HSE12 run on (112̄0) GaMg surface (space group P6̄m2), 4.7 Å film (remark: doubtful) finished: work function = 4.0 eV
HSE12 run on (101̄0) GaHf₂N surface (space group P6₃/mmc), 5.5 Å film finished: work function = 4.2 eV
r2SCAN+SOC run on Zr3TaSe8, P substituting for Se (site 4 of 4) in a sheet, 12.5% P (remark: doubtful) finished: work function = 5.7 eV
PBEsol+D3(BJ) run on (110) BiInAg surface (space group F4̄3m), 12.0 Å film finished: work function = 4.3 eV